Calculated properties

Ag2GaBSe4 [I-4], silver-site vacancy (VAg), Wyckoff site 2c, atomic coordinates 0, 0.5, 0.25
functional: HSE06
(0/-1) level relative to the valence band maximum: 0.06 eV
(0/-1) level's depth below the conduction band minimum: 1.87 eV

Ag2BeSnSe4 [I-42m], silver-site vacancy (VAg)
functional: r²SCAN+rVV10 with HSE06 band edges
(0/-1) level relative to the valence band maximum: 0.05 eV
(0/-1) level's depth below the conduction band minimum: 0.67 eV